Calculated properties

r2SCAN meta-GGA run on conichalcite calcium copper arsenate hydroxide finished: ratio of bulk modulus to shear modulus = 2.08, P-wave velocity V_P = 5.93 km s⁻¹, S-wave velocity V_S = 3.21 km s⁻¹, mean sound speed = 3.58 km s⁻¹, Debye temperature (Θ_D) = 479 K, minimum lattice thermal conductivity κ_min = 1.4 W/m·K
r2SCAN+rVV10 run on InGaSe3 (P61, no. 169) finished: ratio of bulk modulus to shear modulus = 1.85, P-wave velocity V_P = 3.30 km s⁻¹, S-wave velocity V_S = 1.85 km s⁻¹, mean sound speed = 2.06 km s⁻¹, Debye temperature (Θ_D) = 205 K, minimum lattice thermal conductivity κ_min = 0.44 W/m·K
r2SCAN+rVV10 run on C6H8N10O10 (P-1, no. 2) finished: ratio of bulk modulus to shear modulus = 1.96, P-wave velocity V_P = 4.51 km s⁻¹, S-wave velocity V_S = 2.48 km s⁻¹, mean sound speed = 2.77 km s⁻¹, Debye temperature (Θ_D) = 387 K, minimum lattice thermal conductivity κ_min = 1.2 W/m·K
r2SCAN+U run on Sr2YFeO5 (Cmc21, no. 36) finished: ratio of bulk modulus to shear modulus = 1.76, P-wave velocity V_P = 5.79 km s⁻¹, S-wave velocity V_S = 3.29 km s⁻¹, mean sound speed = 3.66 km s⁻¹, Debye temperature (Θ_D) = 448 K, minimum lattice thermal conductivity κ_min = 1.2 W/m·K
r2SCAN meta-GGA run on AgAuBi (P4/nmm) (remark: metallic, and in good metals electrons carry most of the heat) finished: ratio of bulk modulus to shear modulus = 4.90, P-wave velocity V_P = 2.94 km s⁻¹, S-wave velocity V_S = 1.18 km s⁻¹, mean sound speed = 1.33 km s⁻¹, Debye temperature (Θ_D) = 142 K, minimum lattice thermal conductivity κ_min = 0.37 W/m·K
r2SCAN meta-GGA run on ScMgPt4Si2 (Amm2, no. 38) (remark: metallic, and in good metals electrons carry most of the heat) finished: ratio of bulk modulus to shear modulus = 2.68, P-wave velocity V_P = 4.66 km s⁻¹, S-wave velocity V_S = 2.33 km s⁻¹, mean sound speed = 2.61 km s⁻¹, Debye temperature (Θ_D) = 310 K, minimum lattice thermal conductivity κ_min = 0.83 W/m·K
r2SCAN+U+rVV10 run on CdI2-type vanadium(II) iodide finished: ratio of bulk modulus to shear modulus = 1.67, P-wave velocity V_P = 2.67 km s⁻¹, S-wave velocity V_S = 1.54 km s⁻¹, mean sound speed = 1.71 km s⁻¹, Debye temperature (Θ_D) = 159 K, minimum lattice thermal conductivity κ_min = 0.31 W/m·K
r2SCAN meta-GGA run on YAuAl4Ge2 (R-3m, no. 166) (remark: metallic, and in good metals electrons carry most of the heat) finished: ratio of bulk modulus to shear modulus = 1.67, P-wave velocity V_P = 5.40 km s⁻¹, S-wave velocity V_S = 3.12 km s⁻¹, mean sound speed = 3.46 km s⁻¹, Debye temperature (Θ_D) = 381 K, minimum lattice thermal conductivity κ_min = 0.89 W/m·K
r2SCAN meta-GGA run on α-Si3N4 (P31c) finished: ratio of bulk modulus to shear modulus = 1.65, P-wave velocity V_P = 11.7 km s⁻¹, S-wave velocity V_S = 6.75 km s⁻¹, mean sound speed = 7.49 km s⁻¹, Debye temperature (Θ_D) = 1020 K, minimum lattice thermal conductivity κ_min = 2.9 W/m·K; vs expt.: Si3N4 (amorphous): Debye temperature 985 K; Si3N4 (phase not stated): longitudinal speed of sound 10607 m/s (ceramic), transverse speed of sound 6.1 km/s (ceramic, 298 K, hot-pressed)
r2SCAN meta-GGA run on Zr6ZnN (P-1, no. 2) (remark: metallic, and in good metals electrons carry most of the heat) finished: ratio of bulk modulus to shear modulus = 2.18, P-wave velocity V_P = 5.13 km s⁻¹, S-wave velocity V_S = 2.74 km s⁻¹, mean sound speed = 3.06 km s⁻¹, Debye temperature (Θ_D) = 337 K, minimum lattice thermal conductivity κ_min = 0.81 W/m·K
r2SCAN meta-GGA run on Ta6Cr7 (R-3m, no. 166) (remark: metallic, and in good metals electrons carry most of the heat) finished: ratio of bulk modulus to shear modulus = 3.12, P-wave velocity V_P = 5.22 km s⁻¹, S-wave velocity V_S = 2.47 km s⁻¹, mean sound speed = 2.78 km s⁻¹, Debye temperature (Θ_D) = 340 K, minimum lattice thermal conductivity κ_min = 0.95 W/m·K
r2SCAN+rVV10 run on AgAlGeSe4 (I-4, no. 82) finished: ratio of bulk modulus to shear modulus = 2.07, P-wave velocity V_P = 3.61 km s⁻¹, S-wave velocity V_S = 1.95 km s⁻¹, mean sound speed = 2.18 km s⁻¹, Debye temperature (Θ_D) = 223 K, minimum lattice thermal conductivity κ_min = 0.49 W/m·K
r2SCAN meta-GGA run on HfAsTe (Immm, no. 71) (remark: metallic, and in good metals electrons carry most of the heat) finished: ratio of bulk modulus to shear modulus = 1.32, P-wave velocity V_P = 4.27 km s⁻¹, S-wave velocity V_S = 2.62 km s⁻¹, mean sound speed = 2.89 km s⁻¹, Debye temperature (Θ_D) = 305 K, minimum lattice thermal conductivity κ_min = 0.66 W/m·K
r2SCAN meta-GGA run on SrYZn4 (P6/mmm, no. 191) (remark: metallic, and in good metals electrons carry most of the heat) finished: ratio of bulk modulus to shear modulus = 1.83, P-wave velocity V_P = 4.08 km s⁻¹, S-wave velocity V_S = 2.29 km s⁻¹, mean sound speed = 2.55 km s⁻¹, Debye temperature (Θ_D) = 269 K, minimum lattice thermal conductivity κ_min = 0.61 W/m·K
r2SCAN meta-GGA run on La2Ru2Sn (C2/c, no. 15) (remark: metallic, and in good metals electrons carry most of the heat) finished: ratio of bulk modulus to shear modulus = 3.27, P-wave velocity V_P = 3.87 km s⁻¹, S-wave velocity V_S = 1.80 km s⁻¹, mean sound speed = 2.03 km s⁻¹, Debye temperature (Θ_D) = 210 K, minimum lattice thermal conductivity κ_min = 0.50 W/m·K
r2SCAN+rVV10 run on YGaTe2 (R-3m, no. 166) finished: ratio of bulk modulus to shear modulus = 1.35, P-wave velocity V_P = 3.54 km s⁻¹, S-wave velocity V_S = 2.16 km s⁻¹, mean sound speed = 2.38 km s⁻¹, Debye temperature (Θ_D) = 227 K, minimum lattice thermal conductivity κ_min = 0.45 W/m·K
r2SCAN meta-GGA run on NaPd3Ge2 (Imma, no. 74) (remark: metallic, and in good metals electrons carry most of the heat) finished: ratio of bulk modulus to shear modulus = 2.55, P-wave velocity V_P = 4.52 km s⁻¹, S-wave velocity V_S = 2.29 km s⁻¹, mean sound speed = 2.57 km s⁻¹, Debye temperature (Θ_D) = 294 K, minimum lattice thermal conductivity κ_min = 0.75 W/m·K
r2SCAN meta-GGA run on La2NiPtSi4 (Amm2, no. 38) (remark: metallic, and in good metals electrons carry most of the heat) finished: ratio of bulk modulus to shear modulus = 1.87, P-wave velocity V_P = 5.24 km s⁻¹, S-wave velocity V_S = 2.93 km s⁻¹, mean sound speed = 3.26 km s⁻¹, Debye temperature (Θ_D) = 364 K, minimum lattice thermal conductivity κ_min = 0.87 W/m·K
r2SCAN meta-GGA run on Yb5Au3 (I4/mcm) (remark: metallic, and in good metals electrons carry most of the heat) finished: ratio of bulk modulus to shear modulus = 2.77, P-wave velocity V_P = 2.55 km s⁻¹, S-wave velocity V_S = 1.26 km s⁻¹, mean sound speed = 1.42 km s⁻¹, Debye temperature (Θ_D) = 142 K, minimum lattice thermal conductivity κ_min = 0.32 W/m·K
r2SCAN meta-GGA run on IrSbTe (P213, no. 198) finished: ratio of bulk modulus to shear modulus = 1.51, P-wave velocity V_P = 4.80 km s⁻¹, S-wave velocity V_S = 2.85 km s⁻¹, mean sound speed = 3.15 km s⁻¹, Debye temperature (Θ_D) = 333 K, minimum lattice thermal conductivity κ_min = 0.74 W/m·K
r2SCAN meta-GGA run on Ti6GaC (R-3) (remark: metallic, and in good metals electrons carry most of the heat) finished: ratio of bulk modulus to shear modulus = 2.10, P-wave velocity V_P = 6.52 km s⁻¹, S-wave velocity V_S = 3.52 km s⁻¹, mean sound speed = 3.93 km s⁻¹, Debye temperature (Θ_D) = 469 K, minimum lattice thermal conductivity κ_min = 1.2 W/m·K
r2SCAN+rVV10 run on Ba2IrPdN (P4/mmm, no. 123) (remark: metallic, and in good metals electrons carry most of the heat) finished: ratio of bulk modulus to shear modulus = 2.26, P-wave velocity V_P = 3.82 km s⁻¹, S-wave velocity V_S = 2.02 km s⁻¹, mean sound speed = 2.26 km s⁻¹, Debye temperature (Θ_D) = 232 K, minimum lattice thermal conductivity κ_min = 0.52 W/m·K
r2SCAN meta-GGA run on Mo2RuPd (I4/mmm, no. 139) (remark: metallic, and in good metals electrons carry most of the heat) finished: ratio of bulk modulus to shear modulus = 2.02, P-wave velocity V_P = 6.40 km s⁻¹, S-wave velocity V_S = 3.50 km s⁻¹, mean sound speed = 3.90 km s⁻¹, Debye temperature (Θ_D) = 474 K, minimum lattice thermal conductivity κ_min = 1.2 W/m·K
r2SCAN meta-GGA run on Zr3Pd3ZnIn2 (Amm2, no. 38) (remark: metallic, and in good metals electrons carry most of the heat) finished: ratio of bulk modulus to shear modulus = 2.33, P-wave velocity V_P = 4.90 km s⁻¹, S-wave velocity V_S = 2.56 km s⁻¹, mean sound speed = 2.87 km s⁻¹, Debye temperature (Θ_D) = 321 K, minimum lattice thermal conductivity κ_min = 0.79 W/m·K